Q: What does HISS give for Fe6MgP4 (space group P-6m2, No. 187)?
A: The elastic stiffness constant C33 is 440.6 GPa, the elastic stiffness constant C44 is 175.1 GPa and the ν (Hill average) is 0.226.

Q: What does GGA-PBEsol give for Al4CuNiRu2 (space group I4mm, No. 107)?
A: The elastic stiffness constant C33 is 217.7 GPa, the elastic stiffness constant C44 is 121.8 GPa, the ν (Hill average) is 0.295, the longitudinal wave speed c_L in a polycrystal is 6.541 km s⁻¹, the speed of sound (shear waves, polycrystal) is 3.525 km s⁻¹ and the Debye temperature derived from elastic moduli is 501.3 K.

Q: What does GGA-PBEsol give for Ir5Ti4Sc (space group P4/mmm, No. 123)?
A: The elastic stiffness constant C33 is 344.8 GPa, the elastic stiffness constant C44 is 84.46 GPa, the ν (Hill average) is 0.325, the longitudinal wave speed c_L in a polycrystal is 5.115 km s⁻¹, the speed of sound (shear waves, polycrystal) is 2.604 km s⁻¹ and the Debye temperature derived from elastic moduli is 352.6 K.

Q: What does GGA-PBEsol give for MoTa4 (space group I4/m, No. 87)?
A: The elastic stiffness constant C33 is 315.1 GPa, the elastic stiffness constant C44 is 67.98 GPa, the ν (Hill average) is 0.352, the longitudinal wave speed c_L in a polycrystal is 4.452 km s⁻¹, the speed of sound (shear waves, polycrystal) is 2.129 km s⁻¹ and the Debye temperature derived from elastic moduli is 276.4 K.

Q: What does GGA-PBEsol give for Ga2In5N7 (space group I-4m2, No. 119)?
A: The elastic stiffness constant C33 is 198.4 GPa, the elastic stiffness constant C44 is 88.75 GPa, the ν (Hill average) is 0.314 and the empirical-model Hv is 9.463 GPa.

Q: What does GGA-PBEsol give for TiMo2Al2 (space group P4/mbm)?
A: The elastic stiffness constant C33 is 307.4 GPa, the elastic stiffness constant C44 is 126.4 GPa, the ν (Hill average) is 0.245, the longitudinal wave speed c_L in a polycrystal is 7.084 km s⁻¹, the speed of sound (shear waves, polycrystal) is 4.117 km s⁻¹ and the Debye temperature derived from elastic moduli is 548.5 K.

Task: estimate the GGA-PBEsol result for Sr3Au2Al7 (space group R-3m).
Answer: elastic stiffness constant C33 136.6 GPa, elastic stiffness constant C44 45.62 GPa, ν (Hill average) 0.231, longitudinal wave speed c_L in a polycrystal 4.713 km s⁻¹, speed of sound (shear waves, polycrystal) 2.789 km s⁻¹ and Debye temperature derived from elastic moduli 331.9 K

Q: What does GGA-PBEsol give for NiZr2AsP (space group P63/mmc, No. 194)?
A: The elastic stiffness constant C33 is 195.5 GPa, the elastic stiffness constant C44 is 112.9 GPa, the ν (Hill average) is 0.277, the longitudinal wave speed c_L in a polycrystal is 6.260 km s⁻¹, the speed of sound (shear waves, polycrystal) is 3.475 km s⁻¹ and the Debye temperature derived from elastic moduli is 454.5 K.

Task: estimate the HSE06 hybrid DFT result for RhGa4Al (space group I4/mcm).
Answer: elastic stiffness constant C33 211.9 GPa, elastic stiffness constant C44 16.60 GPa and ν (Hill average) 0.355

Q: What does rVV10 give for WNbS3Se (space group P3m1, No. 156)?
A: The elastic stiffness constant C33 is 62.41 GPa, the elastic stiffness constant C44 is 8.50 GPa and the ν (Hill average) is 0.285.

Q: What does GGA-PBEsol give for AuMoV2 (space group P4/nmm, No. 129)?
A: The elastic stiffness constant C33 is 286.6 GPa, the elastic stiffness constant C44 is 65.44 GPa, the ν (Hill average) is 0.351, the longitudinal wave speed c_L in a polycrystal is 5.227 km s⁻¹, the speed of sound (shear waves, polycrystal) is 2.503 km s⁻¹ and the Debye temperature derived from elastic moduli is 343.3 K.

Q: What does GGA-PBEsol give for AlNb4GeC2 (space group P-6m2, No. 187)?
A: The elastic stiffness constant C33 is 282.0 GPa, the elastic stiffness constant C44 is 159.3 GPa and the ν (Hill average) is 0.265.

Q: What does GGA-PBEsol give for Ru4WTi3 (space group R-3m, No. 166)?
A: The elastic stiffness constant C33 is 388.0 GPa, the elastic stiffness constant C44 is 72.71 GPa, the ν (Hill average) is 0.359, the longitudinal wave speed c_L in a polycrystal is 5.809 km s⁻¹, the speed of sound (shear waves, polycrystal) is 2.725 km s⁻¹ and the Debye temperature derived from elastic moduli is 376.6 K.

Task: estimate the GGA-PBEsol result for Mo3WNb (space group I4mm, No. 107).
Answer: elastic stiffness constant C33 466.6 GPa, elastic stiffness constant C44 101.4 GPa, ν (Hill average) 0.304, longitudinal wave speed c_L in a polycrystal 6.013 km s⁻¹, speed of sound (shear waves, polycrystal) 3.191 km s⁻¹ and Debye temperature derived from elastic moduli 423.1 K

Q: What does r2SCAN meta-GGA give for NaLiMnI4 (space group I-4)?
A: The elastic stiffness constant C33 is 8.87 GPa, the elastic stiffness constant C44 is 4.16 GPa, the largest on-site spin moment is 4.557 μ_B, the ν (Hill average) is 0.356, the longitudinal wave speed c_L in a polycrystal is 1.761 km s⁻¹ and the speed of sound (shear waves, polycrystal) is 0.833 km s⁻¹.

Q: What does GGA-PBEsol give for La2SbTe3 (space group P4/nmm, No. 129)?
A: The elastic stiffness constant C33 is 96.44 GPa, the elastic stiffness constant C44 is 28.11 GPa, the ν (Hill average) is 0.271, the longitudinal wave speed c_L in a polycrystal is 3.827 km s⁻¹, the speed of sound (shear waves, polycrystal) is 2.145 km s⁻¹ and the Debye temperature derived from elastic moduli is 227.9 K.

Task: estimate the GGA-PBEsol result for LaB2C6 (space group P6/mmm).
Answer: elastic stiffness constant C33 195.6 GPa, elastic stiffness constant C44 12.78 GPa, largest normal-mode wavenumber at the simulation cell's Brillouin-zone center 1332 1/cm and ν (Hill average) 0.288

Task: estimate the GGA-PBEsol result for ordered Ba2As0.5P0.5 (space group P4/mmm, No. 123).
Answer: elastic stiffness constant C33 56.80 GPa, elastic stiffness constant C44 6.26 GPa, ν (Hill average) 0.349, longitudinal wave speed c_L in a polycrystal 3.016 km s⁻¹, speed of sound (shear waves, polycrystal) 1.453 km s⁻¹ and Debye temperature derived from elastic moduli 145.9 K

Task: estimate the GGA-PBEsol result for IrRu2Si3 (space group P4/mmm, No. 123).
Answer: elastic stiffness constant C33 426.6 GPa, elastic stiffness constant C44 110.6 GPa and ν (Hill average) 0.383

Q: What does GGA-PBEsol give for ordered PdIn0.5Ga0.5 (space group P63/mmc, No. 194)?
A: The elastic stiffness constant C33 is 149.3 GPa, the elastic stiffness constant C44 is 61.43 GPa, the ν (Hill average) is 0.344, the longitudinal wave speed c_L in a polycrystal is 4.483 km s⁻¹, the speed of sound (shear waves, polycrystal) is 2.184 km s⁻¹ and the Debye temperature derived from elastic moduli is 285.1 K.

Q: What does HSE06 hybrid DFT give for Ga3Co2 (space group P-3m1, No. 164)?
A: The elastic stiffness constant C33 is 332.3 GPa, the elastic stiffness constant C44 is 53.45 GPa and the ν (Hill average) is 0.310.

Task: estimate the GGA-PBEsol result for BiKSTe (space group R3m, No. 160).
Answer: elastic stiffness constant C33 49.58 GPa, elastic stiffness constant C44 20.27 GPa, ν (Hill average) 0.263, longitudinal wave speed c_L in a polycrystal 3.264 km s⁻¹, speed of sound (shear waves, polycrystal) 1.852 km s⁻¹ and Debye temperature derived from elastic moduli 195.2 K

Q: What does GGA-PBEsol give for Al2CuNi2 (space group P3m1, No. 156)?
A: The elastic stiffness constant C33 is 291.5 GPa, the elastic stiffness constant C44 is 44.05 GPa, the ν (Hill average) is 0.342, the longitudinal wave speed c_L in a polycrystal is 6.005 km s⁻¹, the speed of sound (shear waves, polycrystal) is 2.941 km s⁻¹ and the Debye temperature derived from elastic moduli is 417.7 K.

Task: estimate the GGA-PBEsol result for Nb2Ti2CN3 (space group P4mm, No. 99).
Answer: elastic stiffness constant C33 703.3 GPa, elastic stiffness constant C44 148.1 GPa, ν (Hill average) 0.244, longitudinal wave speed c_L in a polycrystal 9.070 km s⁻¹, speed of sound (shear waves, polycrystal) 5.279 km s⁻¹ and Debye temperature derived from elastic moduli 806.9 K